Compound & Space group & Method & Energy of mixing ΔE_mix (reference states: YSc3N4 and YIn3N4, both in space group P-43m) [meV/atom] \\
\hline
tetragonal YScIn2N4 & P-42m & rSCAN & -0.227 \\